Simulation summary

According to ωB97M-V/C-PCM//B3LYP-D4, the cleavage of the Si–Ge bond by aqueous NH2O⁻ in the Si(GeH3)(OH)2-GeH3 cluster model of SiGe (with 3 extra explicit water molecules and 1 M etchant, via an associative route) (remark: this method missed its lab check; ωB97M-V's barriers for Ge and SiGe are far above those from measured etch rates) has a largest free energy barrier at 25 °C measured from the reactants or any preceding minimum of 45.6 kJ/mol and a per-bond log10 TST rate (rate in s⁻¹) for 1 M etchant at T = 25 °C of 4.8.
At the rev-vdW-DF2 level, the band of the Ge-H stretch of GeH bonded to three Ge (2 modes per cell) at the reacting site after the step Ge-H* + MoO2Cl2 → Ge-MoO2Cl* + HCl on H-passivated Ge(100)-2×1 surface made up of H–Ge–Ge–H dimers (cell covering 1.3 square nanometres) (remark: the product may have lower forms) shows an intensity-weighted band centre (harmonic) of 1997 cm-1.